Simulation summary

1. MoReS2Se2 [#8], under biaxial strain of +1.6% in the (100) plane: PBE+D3(BJ) longest distance from Mo to its first shell of neighbours 2.584 Å, strain normal to the (100) plane -1.216 %
2. W3Mo2C5 [#8], under biaxial strain of -0.75% in the (100) plane: PBEsol longest distance from Mo to its first shell of neighbours 2.199 Å, strain normal to the (100) plane 0.451 %